Simulation summary

| Crystal | Symmetry | Case | Method | Substitution energy [eV] |
|---|---|---|---|---|
| LaCoBN | P4/nmm | Al substituting for B, 1 in 8 | GGA-PBEsol | 1.29 |